crystal & symmetry & theory & remark & result & measured \\
\hline
LaPt & P63/mmc & r²SCAN & - & crystal density 10.42 g/cm³; average nearest-neighbor distance ⟨d$_{NN}$⟩ 2.950 Å; a 4.629 Å; unit cell dimension c 5.735 Å; ⟨d⟩ from the Pt site to its 8 NNs 2.992 Å & - \\
MgHg3Se4 & P-43m & r²SCAN & - & crystal density 6.798 g/cm³; average nearest-neighbor distance ⟨d$_{NN}$⟩ 2.617 Å; a 6.128 Å; ⟨d⟩ from the Se site to its 4 NNs 2.654 Å & - \\
CdY2PbO6 & R3 & r²SCAN & - & crystal density 6.864 g/cm³; average nearest-neighbor distance ⟨d$_{NN}$⟩ 2.198 Å; a 5.735 Å; unit cell dimension c 15.12 Å; ⟨d⟩ from the Y site to its 6 NNs 2.289 Å & - \\
CaBiBS$_{4}$ & C2/m & r²SCAN & - & crystal density 3.830 g/cm³; average nearest-neighbor distance ⟨d$_{NN}$⟩ 2.151 Å; a 13.01 Å; lattice parameter b 6.179 Å; unit cell dimension c 8.792 Å; conventional unit cell angle β 107.7 deg & - \\
Ta3Pd2 & I4/mmm & r²SCAN & - & crystal density 15.04 g/cm³; average nearest-neighbor distance ⟨d$_{NN}$⟩ 2.743 Å; a 3.277 Å; unit cell dimension c 15.54 Å; Ta-site bond distance averaged over the first neighbor shell 2.931 Å & - \\
Zn3Cd & R-3m & r²SCAN & - & crystal density 7.772 g/cm³; average nearest-neighbor distance ⟨d$_{NN}$⟩ 2.709 Å; a 2.953 Å; unit cell dimension c 26.19 Å; ⟨d⟩ from the Cd site to its 12 NNs 2.924 Å & - \\
B5P3AsSb & R3m & r²SCAN & - & crystal density 4.286 g/cm³; average nearest-neighbor distance ⟨d$_{NN}$⟩ 1.998 Å; a 3.349 Å; unit cell dimension c 41.12 Å; ⟨d⟩ from the B site to its 4 NNs 2.054 Å & - \\
Cd$_{4}$Zn$_{2}$SSe$_{5}$ & P3m1 & r²SCAN & - & crystal density 5.323 g/cm³; average nearest-neighbor distance ⟨d$_{NN}$⟩ 2.532 Å; a 4.183 Å; unit cell dimension c 20.73 Å; ⟨d⟩ from the Zn site to its 4 NNs 2.494 Å & - \\
ZnCdSn$_{2}$P$_{3}$As & P1 & r²SCAN & - & crystal density 4.904 g/cm³; average nearest-neighbor distance ⟨d$_{NN}$⟩ 2.458 Å; a 5.824 Å; lattice parameter b 5.843 Å; unit cell dimension c 7.106 Å; ⟨d⟩ from the Sn site to its 4 NNs 2.550 Å & - \\
SiO$_{2}$ & Pnma & r²SCAN & - & crystal density 2.877 g/cm³; average nearest-neighbor distance ⟨d$_{NN}$⟩ 1.648 Å; a 5.213 Å; lattice parameter b 3.531 Å; unit cell dimension c 7.537 Å; ⟨d⟩ from the Si site to its 5 NNs 1.713 Å & SiO2 (phase not stated): density 2.6 g/cm³ (not fused silica) \\
ScCo2Hf & Fm-3m & GGA-PBEsol & - & crystal density 9.522 g/cm³; average nearest-neighbor distance ⟨d$_{NN}$⟩ 2.684 Å; a 6.198 Å; ⟨d⟩ from the Hf site to its 8 NNs 2.684 Å & - \\
SrCdIn$_{2}$Ge (strontium cadmium indium germanide) & I4mm & r²SCAN & - & crystal density 6.278 g/cm³; average nearest-neighbor distance ⟨d$_{NN}$⟩ 2.913 Å; a 4.768 Å; unit cell dimension c 11.69 Å; ⟨d⟩ from the Cd site to its 5 NNs 2.833 Å & - \\
CrRh$_{2}$ intermetallic & Immm & r²SCAN & not the ground state; doubtful & crystal density 10.98 g/cm³; average nearest-neighbor distance ⟨d$_{NN}$⟩ 2.600 Å; a 2.642 Å; lattice parameter b 3.654 Å; unit cell dimension c 8.078 Å; ⟨d⟩ from the Cr site to its 12 NNs 2.632 Å & - \\
Mg3ZnGe2O8 & R-3m & r²SCAN & - & crystal density 4.834 g/cm³; average nearest-neighbor distance ⟨d$_{NN}$⟩ 1.864 Å; a 5.865 Å; unit cell dimension c 14.24 Å; ⟨d⟩ from the Ge site to its 4 NNs 1.781 Å & - \\
Ba$_{4}$SiP & P4/mmm & r²SCAN & - & crystal density 4.193 g/cm³; average nearest-neighbor distance ⟨d$_{NN}$⟩ 3.379 Å; a 5.550 Å; unit cell dimension c 7.823 Å; ⟨d⟩ from the Si site to its 8 NNs 3.419 Å & - \\
Sc$_{2}$CoPd intermetallic & P4/mmm & r²SCAN & - & crystal density 6.330 g/cm³; average nearest-neighbor distance ⟨d$_{NN}$⟩ 2.767 Å; a 3.221 Å; unit cell dimension c 6.456 Å; ⟨d⟩ from the Co site to its 8 NNs 2.741 Å & - \\